DFT results

Within HSE06, orthorhombic Al2ZnP2S (No. 31) (remark: or more) is found to have a largest principal hole effective mass (HSE06) of 50 m_0.
Within HSE06, orthorhombic Zn2CdMg2S5 (No. 25) (carriers: holes) (remark: or more) is found to have a largest principal hole effective mass (HSE06) of 50 m_0.
Within HSE06, triclinic GaAgSi3H2Br2Cl (No. 2) (carriers: holes) (remark: or more) is found to have a largest principal hole effective mass (HSE06) of 50 m_0.
Within HSE06, monoclinic MgPH (No. 5) (remark: or more) is found to have a largest principal hole effective mass (HSE06) of 50 m_0.